Simulation summary

1. a free-standing (110) film of 5 cation layers cut from polar orthorhombic (Pca21) HfO2, polar axis c, bare: r2SCAN+rVV10 (remark: not checked against measurements) mean bond length of O bound to 2 cations (at the face with the lower vacuum level) 2.01 Å, mean Bader charge of O bound to 2 cations (at the face with the lower vacuum level) -1.26 e, mean bond length of O bound to 3 cations (at the face with the lower vacuum level) 2.10 Å, mean Bader charge of O bound to 3 cations (at the face with the lower vacuum level) -1.31 e
2. free-standing (001) slab of monoclinic (P21/c) Hf0.5Zr0.5O2 with 4 cation layers, Hf and Zr in alternate planes, bare: r2SCAN+rVV10 (remark: not checked against measurements) mean bond length of O bound to 2 cations (at the face with the lower vacuum level) 2.03 Å, mean Bader charge of O bound to 2 cations (at the face with the lower vacuum level) -1.27 e, mean bond length of O bound to 3 cations (at the face with the lower vacuum level) 2.06 Å, mean Bader charge of O bound to 3 cations (at the face with the lower vacuum level) -1.29 e, mean bond length of O bound to 4 cations (at the face with the lower vacuum level) 2.25 Å, mean Bader charge of O bound to 4 cations (at the face with the lower vacuum level) -1.36 e